DFT results

FeMoO4 (space group P2/c) | HSE06 | calculated lowest direct bandgap: 1.54 eV